Simulation summary

Calculations on the band of the O-H stretch of hydrogen-bonded OH bonded to Si (one mode per cell) at the reacting site before the step O-H* + (O)2HfCl2* → (O)3HfCl* + HCl (earlier: HfCl4 binds at O-H and loses Cl as HCl, then the grafted group loses Cl as HCl to another O-H) on SiO2 (amorphous, surface OH: 4.1 nm⁻²) (cell covering 1.5 square nanometres) with r2SCAN+rVV10 (remark: such values missed their lab check in r2SCAN+rVV10; one small patch, and a learned potential made the glass) yield a harmonic wavenumber of 3611 cm-1 and a harmonic wavenumber with D in place of H of 2631 cm-1.
With rev-vdW-DF2, we obtain for the band of the bend of SiH bonded to Cl and two Si (the lower in wavenumber of 2 such; one mode per cell) at the reacting site before the step Cl* + H* → HCl(g) (with both atoms from the first of two neighbouring top atoms that aren't dimerised (SiH-Cl and GeH-H); each site atom also has an outer H) on H/Si(001)-(2×1) (fully covered apart from the reacting sites) (cell covering 2.4 square nanometres) a harmonic wavenumber of 622 cm-1.
Calculations on the band of the bend of OH bonded to two Hf (the highest in wavenumber of 5 such; one mode per cell) at the reacting site before the step O-H* + O-HfCl3* → (O)2HfCl2* + HCl (earlier: HfCl4 binds at O-H and loses Cl as HCl) on hydroxyl-terminated monoclinic HfO2(-111) with 2.3 terminal and 2.3 bridged OH per nm² (cell covering 1.3 square nanometres) with rev-vdW-DF2 (remark: such values missed their lab check in r2SCAN+rVV10) yield a harmonic wavenumber of 1081 cm-1.
Calculations on the band of the bend of NH bonded to two Si (mixed with the antisymmetric Si-N stretch of NH bonded to two Si; the higher in wavenumber of 2 such; one mode per cell) at the reacting site after the step N-H* + MoCl5 → N-MoCl4* + HCl on β-Si3N4(0001) (NH2: 6.0 nm⁻², NH: 6.0 nm⁻²) (cell covering 1.5 square nanometres) with r2SCAN+rVV10 (remark: such values missed their lab check in r2SCAN+rVV10; the product may have lower forms) yield a harmonic wavenumber of 1180 cm-1 and a harmonic wavenumber with D in place of H of 1050 cm-1.
With PBEsol, we obtain for the band of the bend of GeH bonded to three Ge (4 modes per cell) at the reacting site before the step Si2H6(g) → Si2H5* + H* (at two bonded surface atoms (bare Ge and bare Ge)) on otherwise H-covered Ge(110) (1.4 nm² cell) a harmonic wavenumber (intensity-weighted mean) of 541 cm-1.
With PBEsol, we obtain for the band of the bend of OH bonded to two Al (mixed with the bend of OH bonded to two Al and Hf; the lower in wavenumber of 2 such; 3 modes per cell) at the reacting site after the step O-H* + HfI4 → O-HfI3* + HI on surface-hydroxylated α-Al2O3(0001) with bridge-bonded OH at an areal density of 15.3 nm⁻² (cell covering 1.4 square nanometres) (remark: such values missed their lab check in r2SCAN+rVV10; the product may have lower forms) a harmonic wavenumber (intensity-weighted mean) of 810 cm-1.
With rev-vdW-DF2, we obtain for the band of the Mo-Cl stretch of Cl bonded to Mo (one mode per cell) at the reacting site after the step N-H* + MoO2Cl2 → N-MoO2Cl* + HCl on AlN(10-10) with all Al on-top sites singly occupied by NH2 and all N on-top sites by H (cell covering 0.9 square nanometres) (remark: the product may have lower forms; less sure, as it couples to atoms that were held) a harmonic wavenumber of 305 cm-1.
Calculations on Si on C's site next to interstitial F in 4H-SiC [P63mc] (4H polytype, charge +1, Cs symmetry, local vibrational mode: the 2nd highest of 2, in a phonon gap) with r2SCAN (remark: its lab check passed, but had no case like this) yield a harmonic wavenumber of 682 cm-1 and a harmonic wavenumber (³⁰Si in place of ²⁸Si at the defect's Si) of 675 cm-1.